Calculated properties

Sr2Zn7Al (C222), Na substituting for Sr, 1 in 6; GGA-PBEsol; substitution energy E_sub: 1.4 eV
layered perovskite Sr2RuO4 (I4/mmm), Rh_Ru, 1 in 5; GGA-PBEsol (remark: doubtful: the cells may be in different spin or electronic states, so their differences needn't come from the stated change); substitution energy E_sub: 0.9 eV